DFT results

CoSn2 (space group I4/mcm) by r²SCAN, for the best-conducting or the mean polarisation (remark: above a zero of ε1 at 0.59 eV that is too damped to count) => first plasmon energy Ep (best-conducting or mean polarisation) 15.34 eV
Co3Sn2 (space group Pnma), wavelength: 555, thickness: 200 by PBEsol, for the best-conducting or the mean polarisation (remark: above a zero of ε1 at 2.15 eV that is too damped to count) => first plasmon energy Ep (best-conducting or mean polarisation) 15.47 eV